Simulation summary

HISS run on Si dangling bond (backed by two O and one Si) with added S near the interface of SiO2 on Si0.75Ge0.25(110) strained to Si, 1.4 Å into the amorphous SiO2 from interface 1 (remark: one site in one model; a lower structure may be missing; the passivant also bonds to other atoms; the same calculation in HSE06 missed its lab check) finished: (+1/-1) charge transition level above the VBM of Si0.75Ge0.25 = 0.05 eV